Formula & Case & Functional & Density of states N(E) averaged over approximately E$_{F}$ ± 0.2 eV [states/eV per atom] \\
\hline
aluminum & slab model of the (110) surface, around 7 angstroms thick, outermost aluminum swapped out for indium & PBE & 0.503 \\